Simulation summary

At the PBEsol on HSE06 geometries level, substitutional tantalum on the hafnium site paired with substitutional lanthanum on the hafnium site in monoclinic hafnium oxide [P2₁/c] (charge +1, spin 1/2, about C1 symmetry, nucleus: Hf with 7 O at 2.03 to 2.28 Å, 3.89 Å from the atom with the most spin) (remark: the isotropic part lacks core polarization) shows an isotropic hyperfine coupling constant of ¹⁷⁷Hf of -0.01 MHz and a ¹⁷⁷Hf anisotropic hyperfine parameter b (A∥ = a + 2b) of 3.08 MHz.